Simulation summary

Task: estimate the DFT (PBEsol) result for InAl3P3Sb (space group Pmm2).
Answer: volume 23.6 Å³/atom

Task: estimate the HSE06+D3(BJ) result for AlSe2 (space group P-1).
Answer: volume 24.3 Å³/atom

Q: What does DFT-LDA give for CaLa (space group P-6m2)?
A: The volume is 34.7 Å³/atom.

Task: estimate the DFT (r2SCAN) result for K2SnPbF6 (space group Pm).
Answer: volume 20.2 Å³/atom